Calculated properties

Sr2ScNbO6 in I4/m
functional: mBJ
remark: doubtful
hole conductivity effective mass (directional harmonic mean): 2.442 mₑ

Co3Fe in C2/m, +2.4% biaxial strain in the (001) plane
functional: GGA-PBEsol
remark: doubtful
strain energy per atom: 10.32 meV atom⁻¹

rock-salt CaS
functional: GLLB-SC
calculated direct band gap: 5.482 eV
lab value: smallest direct gap 5.34 eV (NaCl structure, 2 K, at X)

WRuN in P4/nmm, -2.4% uniaxial strain along [100]
functional: GGA-PBEsol
volume: 11.2 Å³ per atom